HSE06 hybrid DFT gives TlCeFeS3 in Cmcm a calculated VBM–CBM gap of 1.16 eV.

r2SCAN+rVV10 gives C23H14N2 in P21 an average Bader volume of C of 10.4 Å3, an average Bader volume of H of 6.7 Å3 and an average Bader volume of N of 13.0 Å3.

r2SCAN meta-GGA gives Sr2In2O5 in C2/m an energy spacing of the two uppermost valence bands of 0.22 eV.

r2SCAN+U predicts that LiFeV(PO4)2F2 in P1 has an energy offset ΔE to the next same-spin valence band of 0.45 eV.

r2SCAN+U gives FeSn3(PO4)6 in R3 an electric field gradient (EFG) Vzz at iron nuclei of 1.37 ×10²¹ V/m² and a quadrupole asymmetry parameter for iron of 0.00.

r2SCAN meta-GGA gives Rh2Ir2Cu in P-3m1 an interband ε2 at 3 eV of 20 and an interband ε2 at 5 eV of 6.0.

r2SCAN+rVV10 gives Sn3TeSe2 in Immm an absorptance averaged over the solar spectrum in the opaque limit of 37 %, a visible light transmission (VLT) through a 10 nm film of 9 %, a spectral width of the hyperbolic regime of 0.00 eV and a ⟨ε2^inter⟩ (800–2500 nm) of 30.

r2SCAN meta-GGA predicts that Ni5AgGa4 in P4/mmm has a mean atomic volume of 12.3 Å^3/atom.